Calculated properties

Task: estimate the rVV10 result for a freestanding sheet of magnesium molybdate [C2/c, #15] (1 layer).
Answer: electron affinity χ 5.0 eV

Task: estimate the HISS result for the (010) surface of SrCaO4 [C2/m] (9.5 Å film).
Answer: electron affinity χ 0.6 eV

Task: estimate the sX-LDA result for triclinic thallium antimony sulfide (100) (8.6 Å film).
Answer: electron affinity χ 3.9 eV

Task: estimate the GGA-PBEsol result for a thin (11-20)-oriented layer of Cl2HRb3 (about 9 Å thick ({110} on the underlying cubic axes), with K for the outermost Rb).
Answer: electron affinity χ 1.1 eV

Task: estimate the HSEsol result for calcium zirconate (11-20) [R3c, #161] (8.4 Å film).
Answer: electron affinity χ 1.8 eV

Q: What does GGA-PBEsol give for ordered PbSe0.5Te0.5 (11-20) [R3m, #160] (6.5 Å film)?
A: The electron affinity χ is 3.7 eV.

Q: What does HISS give for a (100) film of KCuO2 (about 9 Å thick, with Cs for the outermost K)?
A: The electron affinity χ is 1.8 eV.

Q: What does MGGAC give for a freestanding sheet of At4MgSn [C2/m, #12] (2 layers)?
A: The electron affinity χ is 3.2 eV.